crystal; space group; case; functional; remark; result
Nb3Cu2; I4/mmm, no. 139; -; PET-MAD-S 1.6 (machine-learned potential); without LO-TO splitting; top optical phonon 226 cm⁻¹
K5H3F2; C2/m, no. 12; -; SevenNet-0+D3(BJ) (machine-learned potential); -; volume 20.5 Å³ per atom
NbW4Mo; Cmm2, no. 35; -; EV93; -; density of states within about 0.2 eV of the Fermi level 0.429 states/eV per atom
La2Pd6P; R-3m; (0001) surface, 5.7 Å film; HSE06 hybrid DFT; doubtful: it includes the strain energy of another functional's geometry; surface energy 0.96 J/m²
HfGe2SiO8; C2/m, no. 12; neutral Ge vacancy (VGe), supercell of 24 atoms; DD-RSH-CAM; -; "calculated gap between filled and empty levels 4.361 eV; net spin moment of the cell 4 μB; largest spin moment on one atom 0.837 μB"
ordered PbS0.6Se0.4(110); C2/m, no. 12; t_film = 8.0 Å; HSE06 hybrid DFT; -; calculated band gap 1.56 eV
HfZrS; Imm2, no. 44; -; r2SCAN meta-GGA; -; volume 19.8 Å³ per atom
SrAgO2; C2/m; Au substituting for Ag (10-fold site), 1 in 6; HSE06 hybrid DFT; -; "calculated widest gap near the Fermi level 1.512 eV; calculated gap between filled and empty levels 1.512 eV"
KSbF6(001); Fm-3m, no. 225; t_film = 13.6 Å; DFT (PBEsol); -; ionization potential 9.57 eV
ordered RbCl0.75Br0.25; I4/mmm, no. 139; -; HSE06 hybrid DFT; -; "calculated widest gap near the Fermi level 5.825 eV; calculated gap between filled and empty levels 5.825 eV"
TaMo4S6Se4; Cm, no. 8; Bi at the Se position (BiSe) (site 2 of 4), on 1 of 8 sublattice sites; rev-vdW-DF2; -; density of states within about 0.4 eV of the Fermi level 0.336 states/eV per atom
LaY2Pd9; P4/mmm, no. 123; Cu at the Pd position (CuPd) (site 2 of 4), on 1 of 18 sublattice sites; r2SCAN meta-GGA; -; density of states within about 0.4 eV of the Fermi level 0.268 states/eV per atom